Simulation summary

Hf8AlPb3 (P422); PBEsol (remark: doubtful); alloy formation enthalpy from the I4/mcm parent compounds Hf₂Pb and Hf₂Al -29.16 meV/atom
Hf4AlPb (I422); WC (remark: doubtful: it includes the strain energy of another functional's geometry); alloy formation enthalpy from the I4/mcm parent compounds Hf₂Pb and Hf₂Al -22.04 meV/atom